DFT results

Crystal & Case & Method & Remark & Result \\
\hline
Ta$_2$O$_5$ glass & reaction Ta-O + H2O → Ta-OH + H-O of one molecule with one Ta-O bond, product structure, from one representative bond of length 2.05 Å between the attacked Ta (bound to 6 O) and the departing O (bound to 3 Ta, at 108° and 124° to the bond) & r2SCAN+rVV10 & a learned potential made the glass; other bonds change too; the attacked bond doesn't fully break & Bader charge on the attacked Ta atom 2.92 e; Bader effective charge of the departing O atom -1.28 e; Bader charge on the O atom of the molecule -1.26 e; partial charge (Bader) on the transferred H 0.65 e \\
amorphous Ta3N5 & reaction Ta-N + HF → Ta-F + H-N of one molecule with one Ta-N bond, at one 1.91 Å bond picked as typical, with the attacked Ta bonded to 5 N, and the leaving N to 3 Ta at angles of 118° and 127° to the bond, before the molecule comes & r2SCAN+rVV10 & a learned potential made the glass & Bader charge on the attacked Ta atom 2.53 e; Bader effective charge of the departing N atom -1.55 e \\